Computed values

[DFT-LDA] SeS [P4/mmm], (001) surface, 13.7 Å film: E_surf = 0.25 J/m²